## amorphous phase of HfAl2O5, reaction Hf-O + HCl → Hf-Cl + H-O of one molecule with one Hf-O bond, at one 2.07 Å bond picked as typical, with the attacked Hf bonded to 7 O, and the leaving O to 1 Al and 2 Hf at angles of 109° and 114° to the bond
rev-vdW-DF2 on r2SCAN+rVV10 geometries results
remark: the same calculation in r2SCAN+rVV10 missed its lab check on reaction energies; a learned potential made the glass; other bonds change too; the search is unsure in glasses with a metal; the molecule falls apart with no barrier; the attacked bond doesn't fully break
reaction energy (from the free gas and the empty glass, negative if favourable): 2.18 eV

## HCOOH* dissociation to HCOO* + H* on C6H6/Mo(321) with 1.2 C6H6 species/nm², 1.67 nm² cell
optB88-vdW//rev-vdW-DF2 results
remark: not checked against measurements
reaction energy (each species adsorbed separately): -1.54 eV

## Si(110), with one H on each top Si atom, etch step (*Si)Si(OH)3 + H2O(g) + NH3(g) → *SiH + NH3(g) + Si(OH)4(g) (H2O breaking the last Si-Si back bond, with NH3 as the proton's relay; once the site has reacted with 2 H2O), 1.25 nm² cell
r2SCAN+rVV10 results
remark: not checked against measurements; may include the relief of strain in an etched pit
reaction energy (from the separated reactants to the separated products): -2.49 eV
reaction energy (from the separated reactants to the adsorbed products, before desorption): -3.30 eV
desorption energy of both gaseous products: 0.81 eV

## the reaction HCOOH* → COOH* + H* on Ir(111) precovered with 2.9 CH2CHCH2 per nm², 1.03 nm² cell
optB88-vdW//rev-vdW-DF2 results
remark: not checked against measurements
reaction energy (each species adsorbed separately): -0.65 eV

## reaction between adsorbed Ru(CH3CH(CH2)CH3)Cl(CO)3 and adsorbed atomic hydrogen giving adsorbed RuCl(CO)3 and CH3CH(CH3)CH3 on the (110) surface of RuAl terminated by aluminum and ruthenium
optB88-vdW//rev-vdW-DF2 results
remark: this method puts whole depositions too far uphill; a ligand is bound by another atom than usual
reaction energy (each species adsorbed separately): -0.24 eV

## amorphous HfSiO4, reaction Hf-O + H2S → Hf-SH + H-O of one molecule with one Hf-O bond, at one 2.06 Å bond picked as typical, with the attacked Hf bonded to 6 O, and the leaving O to 3 Hf at angles of 111° and 115° to the bond
PBE0-D3(BJ) on r2SCAN+rVV10 geometries results
remark: the same calculation in r2SCAN+rVV10 missed its lab check on reaction energies; a learned potential made the glass; other bonds change too; the search is unsure in glasses with a metal; the attacked bond doesn't fully break
reaction energy (from the free gas and the empty glass, negative if favourable): 0.80 eV

## surface reaction AlH(CH3)2(ads) + NiCl2(ads) → AlH(CH3)2Cl(ads) + NiCl(ads) on Al-terminated Ni2Al3(10-11)
r2SCAN+rVV10//rev-vdW-DF2 results
remark: this method puts whole depositions too far uphill
reaction energy (each species adsorbed separately): -0.06 eV

## reaction (Cp)* → CHCHCHCHCH* on Al-terminated NiAl(100)
r2SCAN+rVV10//rev-vdW-DF2 results
remark: not checked against measurements
reaction energy (each species adsorbed separately): 0.11 eV

## reaction Al(iPr-amd)(CH3)* → Al(CH3)* + iPr-amd* on Co(0001), iPr-amd: N,N'-diisopropylacetamidinate
RPBE//rev-vdW-DF2 results
remark: this method puts whole depositions too far uphill
reaction energy (each species adsorbed separately): 0.46 eV

## SiHCl3* ⟶ SiHCl2* + Cl* on a 20.2 nm⁻² Rh-precovered, Si-terminated RhSi(011) surface (MnP type, b < a < c), 1.58 nm² cell
RPBE//rev-vdW-DF2 results
remark: not checked against measurements; an adsorbed state may be short-lived; it may split as it lands
reaction energy (each species adsorbed separately): -2.36 eV

## adsorbate-free GaP(110), reaction As (adatom) + P (top layer) → As (top layer) + P (adatom) (an adatom's exchange into the top layer), 1.25 nm² cell
r2SCAN+rVV10 results
remark: not checked against measurements
reaction energy: 0.32 eV

## a-C:H with 36 at.% H (modeled as C96H54), reaction C=C + HCl → C(Cl)-CH of one molecule with one C=C bond, at one 1.32 Å bond picked as typical, with the attacked C bonded to 3 C, and the double bond's other C to 3 C at angles of 116° and 126° to the bond
r2SCAN+rVV10 results
remark: this method missed its lab check on reaction energies; the glass is a bond-switching model
reaction energy (from the free gas and the empty glass, negative if favourable): 1.62 eV